Simulation summary

## Ruddlesden-Popper O4Sr2Ti, (110) face, top layer a half-occupied layer of O, then Sr2TiO2, from the bulk band edges
HSE06 results
electron affinity: 2.98 eV